Calculated properties

Task: estimate the r²SCAN result for RbErZnSe3 [Cmcm, #63].
Answer: E_f -1.64 eV per atom

Task: estimate the r²SCAN result for Rh2Zn3 [P4/m, #83].
Answer: E_f -0.44 eV per atom